According to BEEF-vdW, an Ag dopant on a W site (Ag_W) (15-fold site) in W5Si3 (C2/c, monoclinic) (1/20 substitution) (remark: doubtful: it includes the strain energy of another functional's geometry) has a ΔE_sub of 1.97 eV.
According to DFT-PBEsol, a Zn dopant on a Ga site (Zn_Ga) in RhPtGa4 (P4/mmm, tetragonal) (1/16 substitution) has a ΔE_sub of 0.37 eV.
At the SevenNet-0 (machine-learned potential) level, a Zn dopant on an Al site (Zn_Al) (next to 8 Al and 4 Rh) in Rh2Al5 (P63/mmc, hexagonal) (1/20 substitution) shows a ΔE_sub of 0.42 eV.
According to r2SCAN+D3(BJ)-ATM, a Na dopant on a Zr site (Na_Zr) in HfZrZn2 (P4/mmm, tetragonal) (1/8 substitution) (remark: doubtful) has a ΔE_sub of 1.74 eV.
At the hybrid DFT (HSE06) level, a La dopant on a Sr site (La_Sr) (site 3 of 3) in Sr5Au4Ge (P4/mmm, tetragonal) (1/20 substitution) (remark: doubtful) shows a ΔE_sub of -0.46 eV.
At the rev-vdW-DF2 level, Cd substituting for Pd in LaPd2Ge (Pnma) (1 in 16) (remark: doubtful: it includes the strain energy of another functional's geometry) shows a ΔE_sub of 1.33 eV.
According to hybrid DFT (HSE06), a Hf dopant on a Ga site (Hf_Ga) in alpha-AgGaO2 (R-3m, rhombohedral) (1/7 substitution) has a ΔE_sub of -3.18 eV.
At the DFT-PBEsol level, a Ga dopant on a Zn site (Ga_Zn) in Cu4ZnAl (C2/m, monoclinic) (1/6 substitution) shows a ΔE_sub of -0.09 eV.
At the DFT (r2SCAN) level, a Si dopant on a Ge site (Si_Ge) in Ca4Ag3Ge (R-3m, rhombohedral) (1/4 substitution) shows a ΔE_sub of 0.53 eV.
At the r2SCAN+rVV10 level, a Cl dopant on a Se site (Cl_Se) (site 2 of 4) in TaWSe2Te2 (P3m1, trigonal) (1/12 substitution) shows a ΔE_sub of -0.82 eV.
At the PET-OMAD-S (machine-learned potential) level, a Ca dopant on a Sr site (Ca_Sr) in SrMgPt2Zn (I-4m2, tetragonal) (1/5 substitution) shows a ΔE_sub of 0.01 eV.
At the hybrid DFT (HSE06) level, a B dopant on a N site (B_N) (site 1 of 6) in Hf3Zr4CN6 (P1, triclinic) (1/12 substitution) shows a ΔE_sub of 1.73 eV.